PuP$_2$O$_6$F$_2$ (space group C2/m, no. 12); r²SCAN+rVV10; cell volume per atom 14.0 A^3/atom